Crystal & Symmetry & Functional & Remark & Magnetic moment [μ_B/atom] \\
\hline
SrAl2Ge2 & P-3m1, trigonal & r2SCAN meta-GGA & - & 0.0 \\
NaLaMgTeO6 & P21/m & HSE06+D3 & - & 0.0 \\
HoCrO4 & I41/amd & r2SCAN+U & 4f moments left out & 0.2 \\
BaRhAl4 & Pmma, orthorhombic & r2SCAN meta-GGA & - & 0.0 \\
Ca32Ti7NbN32 & P1, triclinic & r2SCANh & the magnetic order is undecided & 0.0 \\
Sr16SnV7O32 & C2/m & HSEsol & the magnetic order is undecided & 0.0 \\
BiMgO3 & P21/c & r2SCAN meta-GGA & - & 0.0 \\
K2Zn5As4 & Cmcm & r2SCAN+rVV10 & - & 0.0 \\
Mo5Te2Se6 & Cmce, orthorhombic & r2SCAN+D4 & - & 0.0 \\
SrCa2P2 & P-3m1, trigonal & r2SCAN+rVV10 & - & 0.0 \\
CaNi4C & P6/mmm, hexagonal & r2SCAN meta-GGA & - & 0.0 \\
LaIn3Al8Sb12 & P1, triclinic & HSEsol & - & 0.0 \\
AgIn & Pm-3m, cubic & r2SCAN meta-GGA & - & 0.0 \\
La3Ir2O10 & C2/m, monoclinic & r2SCAN meta-GGA & - & 0.0 \\
BaY4O6 & Cmcm & r2SCAN meta-GGA & - & 0.0 \\
famatinite Cu3SbS4 & I-42m & r2SCAN+rVV10 & - & 0.0 \\